First-principles data

Ni2AlSi2Ge (No. 4) by DFT (LDA) (remark: doubtful: it includes the strain energy of another functional's geometry) → Ni2AlGe3–Ni2AlSi3 mixing energy (C2221 endmembers as reference) 3.364 meV per atom